{"compound": "lithium magnesium borate", "space_group": "P-1", "system": "at the lattice parameters of LiCdBO₃", "method": "r2SCAN+D3(BJ)-ATM", "mean electronic relative permittivity": 2.522, "long-wavelength refractive index (mean over directions)": 1.588}
{"compound": "MgZnCd₂Te₄", "space_group": "Cm", "system": "(010)-plane biaxial strain: +1.5%", "method": "PBEsol", "remark": "doubtful", "mean electronic relative permittivity": 8.048, "long-wavelength refractive index (mean over directions)": 2.837}
{"compound": "Ra₂LaSbO₆", "space_group": "R-3", "method": "SOGGA", "mean electronic relative permittivity": 4.471, "long-wavelength refractive index (mean over directions)": 2.115, "birefringence (extraordinary less ordinary index)": -0.004}
{"compound": "Mg3Sb2O8", "space_group": "R-3m", "method": "BLYP", "mean electronic relative permittivity": 3.605, "long-wavelength refractive index (mean over directions)": 1.899, "birefringence (extraordinary less ordinary index)": 0.081}
{"compound": "NaRhS₂", "space_group": "R-3m", "method": "LDA", "remark": "doubtful", "mean electronic relative permittivity": 11.85, "long-wavelength refractive index (mean over directions)": 3.442}
{"compound": "PdPbF₆", "space_group": "R-3m", "method": "LDA", "mean electronic relative permittivity": 3.931, "long-wavelength refractive index (mean over directions)": 1.983}
{"compound": "Sr4SbTe2Cl", "space_group": "I4/mmm", "system": "+1.2% biaxial strain in the (100) plane", "method": "PBEsol", "remark": "doubtful", "mean electronic relative permittivity": 6.507, "long-wavelength refractive index (mean over directions)": 2.551}
{"compound": "NaMg4PAs2", "space_group": "P4/mmm", "method": "PBEsol", "remark": "doubtful", "mean electronic relative permittivity": 8.856, "long-wavelength refractive index (mean over directions)": 2.976}
{"compound": "Rb2NbSeCl5", "space_group": "I4mm", "system": "at 2 GPa", "method": "HLE16", "mean electronic relative permittivity": 3.275, "long-wavelength refractive index (mean over directions)": 1.810}
{"compound": "KNa5O2S", "space_group": "Cm", "method": "r2SCAN", "mean electronic relative permittivity": 3.138, "long-wavelength refractive index (mean over directions)": 1.771}
{"compound": "AuNO3", "space_group": "R-3c", "method": "PBEsol", "remark": "doubtful", "mean electronic relative permittivity": 7.382, "long-wavelength refractive index (mean over directions)": 2.717}
{"compound": "Ca₄PSbBr₂", "space_group": "P2/m", "system": "at the lattice parameters of Ca₄PAsBr₂", "method": "r2SCAN", "remark": "doubtful", "mean electronic relative permittivity": 5.837, "long-wavelength refractive index (mean over directions)": 2.416}
{"compound": "B2CS", "space_group": "I-42d", "method": "PBEsol", "remark": "doubtful", "mean electronic relative permittivity": 7.905, "mean lattice thermal conductivity at 300 K [W/(m K)]": 155.5, "lattice thermal conductivity across the c axis at 300 K [W/(m K)]": 147.8, "lattice thermal conductivity along the c axis at 300 K [W/(m K)]": 170.8, "mean lattice thermal conductivity at 300 K with a single isotope of each element [W/(m K)]": 178.3, "long-wavelength refractive index (mean over directions)": 2.812}
{"compound": "Rb₂TaNbO₆", "space_group": "Imm2", "system": "at the lattice parameters of K₂TaNbO₆", "method": "SOGGA", "mean electronic relative permittivity": 5.737, "long-wavelength refractive index (mean over directions)": 2.395}
{"compound": "BaYSe₂F", "space_group": "P4/mmm", "method": "LDA", "mean electronic relative permittivity": 5.835, "long-wavelength refractive index (mean over directions)": 2.416, "birefringence (extraordinary less ordinary index)": -0.399}
{"compound": "ScS2", "space_group": "C2/m", "method": "r2SCAN+D3(BJ)", "mean electronic relative permittivity": 8.011, "long-wavelength refractive index (mean over directions)": 2.830}